Calculated properties

[harmonic transition-state theory on rev-vdW-DF2] elementary step *Al(CH3)2 + *MoF5 → *Al(CH3)2F + *MoF4 on the Mo(110) surface (remark: this method missed its lab check on barriers; a pose with a barely broken bond is lower; only an estimate, as no saddle converged): log10 of the reverse reaction rate per site in s⁻¹ at unit coverages and 300 °C = 4.0
[harmonic transition-state theory on r2SCAN+rVV10//rev-vdW-DF2] RuH2(PF3)2* dissociation into RuH2(PF3)* and PF3* on Ru(0001) (remark: the same calculation in rev-vdW-DF2 missed its lab check on barriers; an earlier saddle may be higher): log10 of the reverse reaction rate per site in s⁻¹ at unit coverages and 300 °C = 8.5